Calculated properties

β-gallia, pair made of Cl replacing O and C replacing O, charge 0, spin 1/2, on the O site with 3 Ga at a mean 1.91 Å and the O site with 4 Ga at a mean 2.01 Å, about Cs symmetry, nucleus: Cl with 3 Ga at 2.21 to 2.49 Å, part of the defect, 2.92 Å from the atom with the most spin / r2SCAN on HSE06 geometries (remark: this charge is never the stable one) / ³⁵Cl quadrupole coupling constant: -16.6 MHz / local spin population from Voronoi analysis: 0.009 electrons
sapphire (aluminium oxide), pair made of F replacing O and Cl replacing O, charge -1, spin 1/2, about C1 symmetry, nucleus: Cl with 4 Al at 2.20 to 2.43 Å and 1 F at 2.37 Å, part of the defect, 2.43 Å from the atom with the most spin / DD-PBE0 on HSE06 geometries (remark: this charge is never the stable one) / ³⁵Cl quadrupole coupling constant: 15.4 MHz / local spin population from Voronoi analysis: 0.022 electrons